{"formula": "amorphous HfO₂ with 6.7 F atoms/nm²", "case": "surface Hf atom (bonded to 5 F and O, and to N of the adsorbate; 1.7 Å below the adsorbate-free surface's top heavy atom) beside intact adsorbed N2H4, coverage 0.84 per nm²", "xc": "r²SCAN+rVV10", "remark": "one small patch, and a learned potential made the glass; the surface is metastable, as it has a lower form; a bond of the surface opens", "shortest bond length Hf-F [Å]": 1.91, "longest bond length Hf-F [Å]": 2.20, "bond length Hf-O [Å]": 1.98, "bond length Hf-N (to the adsorbate) [Å]": 2.46}